Calculated properties

VMoIr6 in P-6m2
functional: r²SCAN
unscreened free-carrier plasma energy ħω_p: 5.04 eV
smallest principal value of unscreened ħω_p: 4.87 eV
solar absorptance of an opaque sample: 36 %
VLT (10 nm film): 8 %
width of the energy range where the principal components of Re ε differ in sign: 0.00 eV
average interband dielectric loss factor ε″ over the 800–2500 nm band: 44

Pd₃Ca₂ in Immm
functional: r²SCAN
unscreened free-carrier plasma energy ħω_p: 3.78 eV
smallest principal value of unscreened ħω_p: 3.11 eV
lowest volume plasmon energy Ep: 8.49 eV
solar absorptance of an opaque sample: 47 %
VLT (10 nm film): 31 %
width of the energy range where the principal components of Re ε differ in sign: 0.00 eV

IrNi₃ in Imm2
functional: r²SCAN
unscreened free-carrier plasma energy ħω_p: 4.82 eV
smallest principal value of unscreened ħω_p: 3.20 eV
lowest volume plasmon energy Ep: 22.08 eV
localized surface plasmon resonance quality factor −ε1/ε2 at 633 nm: 0.55
solar absorptance of an opaque sample: 28 %
VLT (10 nm film): 14 %

Zn₃Cu₄MgSr₂ in P-4m2
functional: r²SCAN
unscreened free-carrier plasma energy ħω_p: 5.37 eV
smallest principal value of unscreened ħω_p: 4.83 eV
lowest volume plasmon energy Ep: 10.87 eV
localized surface plasmon resonance quality factor −ε1/ε2 at 633 nm: 1.9
solar absorptance of an opaque sample: 22 %
VLT (10 nm film): 38 %

YZr2Cu in P4mm
functional: r²SCAN
unscreened free-carrier plasma energy ħω_p: 3.12 eV
smallest principal value of unscreened ħω_p: 2.03 eV
lowest volume plasmon energy Ep: 13.47 eV
localized surface plasmon resonance quality factor −ε1/ε2 at 633 nm: 0.37
solar absorptance of an opaque sample: 38 %
VLT (10 nm film): 29 %

GaPdZr₂ in Amm2
functional: r²SCAN
unscreened free-carrier plasma energy ħω_p: 3.62 eV
smallest principal value of unscreened ħω_p: 2.88 eV
lowest volume plasmon energy Ep: 14.61 eV
solar absorptance of an opaque sample: 44 %
VLT (10 nm film): 26 %
width of the energy range where the principal components of Re ε differ in sign: 0.00 eV

CoMnB in Fmmm
functional: r²SCAN
unscreened free-carrier plasma energy ħω_p: 3.12 eV
smallest principal value of unscreened ħω_p: 2.54 eV
lowest volume plasmon energy Ep: 23.44 eV
solar absorptance of an opaque sample: 44 %
VLT (10 nm film): 21 %
width of the energy range where the principal components of Re ε differ in sign: 0.00 eV

BiAg₃ in P6₃/mmc
functional: r²SCAN
unscreened free-carrier plasma energy ħω_p: 5.24 eV
smallest principal value of unscreened ħω_p: 5.14 eV
lowest volume plasmon energy Ep: 10.53 eV
localized surface plasmon resonance quality factor −ε1/ε2 at 633 nm: 0.52
solar absorptance of an opaque sample: 31 %
VLT (10 nm film): 26 %

Zn₃Rh₄Mg in R-3m
functional: r²SCAN
unscreened free-carrier plasma energy ħω_p: 6.37 eV
smallest principal value of unscreened ħω_p: 6.22 eV
lowest volume plasmon energy Ep: 15.97 eV
localized surface plasmon resonance quality factor −ε1/ε2 at 633 nm: 0.25
solar absorptance of an opaque sample: 34 %
VLT (10 nm film): 35 %

SnY₆P₂S₃ in C2/m
functional: r²SCAN
unscreened free-carrier plasma energy ħω_p: 3.78 eV
smallest principal value of unscreened ħω_p: 3.53 eV
lowest volume plasmon energy Ep: 16.58 eV
solar absorptance of an opaque sample: 60 %
VLT (10 nm film): 54 %
width of the energy range where the principal components of Re ε differ in sign: 0.00 eV

RhFeBa₂O₆ in Fm-3m
functional: r2SCAN+U
unscreened free-carrier plasma energy ħω_p: 2.10 eV
lowest volume plasmon energy Ep: 0.78 eV
transparency window width above the plasmon energy: 0.19 eV
solar absorptance of an opaque sample: 73 %
VLT (10 nm film): 70 %
average interband dielectric loss factor ε″ over the 800–2500 nm band: 2.5

Sn₃GaBa in I4mm
functional: r²SCAN
unscreened free-carrier plasma energy ħω_p: 5.72 eV
smallest principal value of unscreened ħω_p: 1.63 eV
lowest volume plasmon energy Ep: 11.70 eV
solar absorptance of an opaque sample: 36 %
VLT (10 nm film): 18 %
width of the energy range where the principal components of Re ε differ in sign: 0.53 eV

AuRh₅Hf₂ in Pbam
functional: r²SCAN
unscreened free-carrier plasma energy ħω_p: 4.54 eV
smallest principal value of unscreened ħω_p: 4.14 eV
lowest volume plasmon energy Ep: 21.96 eV
solar absorptance of an opaque sample: 42 %
VLT (10 nm film): 23 %
width of the energy range where the principal components of Re ε differ in sign: 0.00 eV

Rh₉Y₂Ca in R-3m
functional: r²SCAN
unscreened free-carrier plasma energy ħω_p: 3.68 eV
smallest principal value of unscreened ħω_p: 3.00 eV
lowest volume plasmon energy Ep: 9.93 eV
localized surface plasmon resonance quality factor −ε1/ε2 at 633 nm: 0.45
solar absorptance of an opaque sample: 32 %
VLT (10 nm film): 17 %

SnCu₃Sr₂Ge₄ in P-4m2
functional: r²SCAN
unscreened free-carrier plasma energy ħω_p: 4.24 eV
smallest principal value of unscreened ħω_p: 1.81 eV
lowest volume plasmon energy Ep: 13.74 eV
solar absorptance of an opaque sample: 43 %
VLT (10 nm film): 25 %
width of the energy range where the principal components of Re ε differ in sign: 0.00 eV

Pt₅ZrSi in P4/mmm
functional: r²SCAN
unscreened free-carrier plasma energy ħω_p: 3.11 eV
smallest principal value of unscreened ħω_p: 3.05 eV
lowest volume plasmon energy Ep: 22.02 eV
solar absorptance of an opaque sample: 44 %
VLT (10 nm film): 13 %
width of the energy range where the principal components of Re ε differ in sign: 0.00 eV

Cu7Ag in Fm-3m
functional: r²SCAN
unscreened free-carrier plasma energy ħω_p: 8.69 eV
localized surface plasmon resonance quality factor −ε1/ε2 at 633 nm: 1.4
solar absorptance of an opaque sample: 19 %
VLT (10 nm film): 41 %
average interband dielectric loss factor ε″ over the 800–2500 nm band: 1.5

Zn₂Pt₃Y in P6₃/mmc
functional: r²SCAN
unscreened free-carrier plasma energy ħω_p: 5.07 eV
smallest principal value of unscreened ħω_p: 4.07 eV
lowest volume plasmon energy Ep: 12.60 eV
localized surface plasmon resonance quality factor −ε1/ε2 at 633 nm: 0.66
solar absorptance of an opaque sample: 37 %
VLT (10 nm film): 37 %

Al₃ZnCo₂ in P4/mmm
functional: r²SCAN
unscreened free-carrier plasma energy ħω_p: 3.91 eV
smallest principal value of unscreened ħω_p: 2.20 eV
lowest volume plasmon energy Ep: 18.64 eV
localized surface plasmon resonance quality factor −ε1/ε2 at 633 nm: 0.08
solar absorptance of an opaque sample: 40 %
VLT (10 nm film): 22 %

Pt₈LaSrB₂ in P6/mmm
functional: r²SCAN
unscreened free-carrier plasma energy ħω_p: 3.76 eV
smallest principal value of unscreened ħω_p: 2.86 eV
lowest volume plasmon energy Ep: 10.47 eV
localized surface plasmon resonance quality factor −ε1/ε2 at 633 nm: 0.15
solar absorptance of an opaque sample: 40 %
VLT (10 nm film): 23 %

Zn₂BaGe₂ in P4/nmm
functional: r²SCAN
unscreened free-carrier plasma energy ħω_p: 4.85 eV
smallest principal value of unscreened ħω_p: 2.05 eV
lowest volume plasmon energy Ep: 12.33 eV
solar absorptance of an opaque sample: 45 %
VLT (10 nm film): 21 %
width of the energy range where the principal components of Re ε differ in sign: 0.37 eV

MgZrAl in P-62m
functional: r²SCAN
unscreened free-carrier plasma energy ħω_p: 2.55 eV
smallest principal value of unscreened ħω_p: 1.28 eV
lowest volume plasmon energy Ep: 15.04 eV
solar absorptance of an opaque sample: 43 %
VLT (10 nm film): 20 %
width of the energy range where the principal components of Re ε differ in sign: 0.00 eV

Pd₈TeSe₂ in C2/m
functional: r²SCAN
unscreened free-carrier plasma energy ħω_p: 3.37 eV
smallest principal value of unscreened ħω_p: 3.06 eV
lowest volume plasmon energy Ep: 14.16 eV
localized surface plasmon resonance quality factor −ε1/ε2 at 633 nm: 0.19
solar absorptance of an opaque sample: 41 %
VLT (10 nm film): 29 %

ZnCu₂Mg₈ in Immm
functional: r²SCAN
unscreened free-carrier plasma energy ħω_p: 5.74 eV
smallest principal value of unscreened ħω_p: 5.21 eV
lowest volume plasmon energy Ep: 11.69 eV
localized surface plasmon resonance quality factor −ε1/ε2 at 633 nm: 1.1
solar absorptance of an opaque sample: 21 %
VLT (10 nm film): 16 %